Computed values

Crystal; Symmetry; Method; Result; measured
La₄Mn₃O₁₂; C2/m; r2SCAN; "D_calc 6.69 g/cm³; energy relative to competing phases -25 meV per atom; E_coh per atom 6.15 eV per atom"; -
Ti₅SiSb₃; Cmcm; r2SCAN; "D_calc 6.43 g/cm³; energy relative to competing phases 156 meV per atom; E_coh per atom 4.47 eV per atom; total DOS at the Fermi energy 0.71 per eV per atom"; -
Zr₄CdAl₃C₅Bi₂; P6̄m2; r2SCAN; "D_calc 6.93 g/cm³; E_coh per atom 5.72 eV per atom; total DOS at the Fermi energy 0.186 per eV per atom"; -
CsCaSiTe₃; P3̄1m; r2SCAN+rVV10; "D_calc 4.14 g/cm³; energy relative to competing phases 1 meV per atom; E_coh per atom 3.64 eV per atom"; -
Ba₂RuSn₃; P6̄2m; r2SCAN; "D_calc 6.34 g/cm³; energy relative to competing phases 221 meV per atom; E_coh per atom 3.74 eV per atom; total DOS at the Fermi energy 0.58 per eV per atom"; -
Ca₃Al₂Si₃O₁₂ garnet; -; r2SCAN; "D_calc 3.61 g/cm³; energy relative to competing phases -28 meV per atom; E_coh per atom 6.38 eV per atom"; density = 3.6 g/cm³ (grossular, specific gravity)
Sc₆Ti₂₀WC₂₆; Imm2; r2SCAN; "D_calc 5.00 g/cm³; energy relative to competing phases 42 meV per atom; E_coh per atom 6.96 eV per atom; total DOS at the Fermi energy 0.12 per eV per atom"; -
Rb₂CdO₂; P2₁/c; r2SCAN; "D_calc 5.05 g/cm³; energy relative to competing phases 15 meV per atom; E_coh per atom 2.88 eV per atom"; -
naquite (FeSi); -; r2SCAN; "D_calc 6.36 g/cm³; energy relative to competing phases -18 meV per atom; E_coh per atom 4.94 eV per atom; total DOS at the Fermi energy 0.33 per eV per atom"; density = 6.1 g/cm³ (300 K)
RuIr₂B₂; P6₃/mmc; r2SCAN; "D_calc 15.07 g/cm³; energy relative to competing phases 52 meV per atom; E_coh per atom 6.81 eV per atom; total DOS at the Fermi energy 0.57 per eV per atom"; -
LiCa₁₅In₃₁GeO₆₄; R3m; r2SCAN; "D_calc 5.51 g/cm³; energy relative to competing phases 37 meV per atom; E_coh per atom 4.81 eV per atom"; -
Sm₅Pt₂In; I4/mcm; r2SCAN; "D_calc 9.55 g/cm³; energy relative to competing phases 5 meV per atom; total DOS at the Fermi energy 0.89 per eV per atom"; -
Y₆In₃O₂; I4/mmm; r2SCAN+rVV10; "D_calc 5.65 g/cm³; energy relative to competing phases 87 meV per atom; E_coh per atom 5.12 eV per atom; total DOS at the Fermi energy 0.40 per eV per atom"; -
CaRe2O8; P-3m1; r2SCAN+rVV10; "D_calc 5.29 g/cm³; energy relative to competing phases -132 meV per atom; E_coh per atom 5.89 eV per atom"; CaRe2O8 (phase not stated): density = 4.94 g/cm³
Sc₂MoSi₂; P4/mbm; r2SCAN; "D_calc 4.68 g/cm³; energy relative to competing phases 71 meV per atom; E_coh per atom 5.29 eV per atom; total DOS at the Fermi energy 0.51 per eV per atom"; -
Rb₂Rh₂Cu₄P₅; I4/mmm; r2SCAN; "D_calc 5.22 g/cm³; energy relative to competing phases 40 meV per atom; E_coh per atom 3.91 eV per atom; total DOS at the Fermi energy 0.38 per eV per atom"; -
Sc5Ni8B6C7; I4/mmm; r2SCAN; "D_calc 5.36 g/cm³; energy relative to competing phases 44 meV per atom; E_coh per atom 6.16 eV per atom; total DOS at the Fermi energy 0.46 per eV per atom"; -
Mg3Si4O10F2; Cc; r2SCAN+rVV10; "D_calc 2.88 g/cm³; energy relative to competing phases -9 meV per atom; E_coh per atom 6.12 eV per atom"; -
Hf(CN₂)₂; Pbcn; r2SCAN; "D_calc 3.80 g/cm³; energy relative to competing phases 24 meV per atom; E_coh per atom 6.46 eV per atom"; -
Y₂HfTe₄S; Pnma; r2SCAN+rVV10; "D_calc 6.94 g/cm³; energy relative to competing phases 110 meV per atom; E_coh per atom 5.03 eV per atom"; -
CaCo3As8O16; P2/m; r2SCAN; "D_calc 4.30 g/cm³; energy relative to competing phases 44 meV per atom; E_coh per atom 4.42 eV per atom"; -
ordered In₀.₅Ga₀.₅N; Pna2₁; r2SCAN; "D_calc 6.63 g/cm³; energy relative to competing phases 16 meV per atom; E_coh per atom 4.06 eV per atom"; -
Tb₃AsSe₃; Pm3̄m; r2SCAN+rVV10; "D_calc 6.92 g/cm³; energy relative to competing phases 89 meV per atom"; -
CaAl2Si2-type BaCd₂As₂; P3̄m1; r2SCAN+rVV10; "D_calc 6.25 g/cm³; energy relative to competing phases -87 meV per atom; E_coh per atom 3.00 eV per atom"; -